First-principles data

formula & space group & system & functional & remark & energy of formation [eV per atom] \\
\hline
Ag$_2$PbPAs & No. 99 & - & PET-OMAD-S (machine-learned potential) & - & 0.2 \\
Sn$_4$ZrSe$_9$Te & No. 156 & - & PBE+D3(BJ) & - & -0.5 \\
In$_7$AlAs$_6$Sb$_2$ & No. 6 & - & PBEsol+D3 & doubtful: it includes the strain energy of another functional's geometry & -0.2 \\
HfW3Se8 & P1 & - & DFT-PBE & doubtful: it includes the strain energy of another functional's geometry & -0.2 \\
LuNbO4 & Cmmm & - & DFT-PBE & - & -3.0 \\
AlB$_5$As$_6$ & No. 38 & - & DFT-r2SCAN & doubtful: it includes the strain energy of another functional's geometry & 0.4 \\
TiSiS$_4$ & No. 115 & - & SevenNet-l3i5+D3(BJ) (machine-learned potential) & - & -0.9 \\
MgZnO$_2$ & No. 12 & - & DFT-r2SCAN & - & -2.3 \\
PtHgIn & P3m1 & P3m1 order with 67% unlike pairs & optB88-vdW & - & -0.2 \\
Zn$_4$Te$_3$Se & No. 221 & - & DFT-PBEsol & - & -0.2 \\
ScNbAs$_2$Cl$_2$ & No. 187 & - & optB88-vdW & - & -0.7 \\
ZrTa5C6 & P2/m & - & PET-OMAD-S (machine-learned potential) & - & -0.8 \\